Calculated properties

Calculations on WMoS$_{2}$Se$_{2}$ [P3m1] with PBE+D3(BJ) yield a cell parameter a of 3.219 angstrom and a c-axis lattice parameter of 12.51 angstrom.

Calculations on the (100) surface of ZrTi$_{2}$N$_{3}$ [C2/m] (19.6 Å thick film) with GGA-PBEsol yield a DOS within ~0.2 eV of E$_{F}$ of 0.378 states/eV per atom.

With PBE+D3(BJ), we obtain for ZrSnS4 [P2/m] (remark: without LO-TO splitting) a highest-frequency Γ mode without LO–TO splitting of 329 cm^-1.

With GGA-PBEsol, we obtain for thallium tantalum selenide (Tl$_{3}$TaSe$_{4}$) [I$\bar{4}$3m] a mean atomic volume of 29.7 Å3/atom.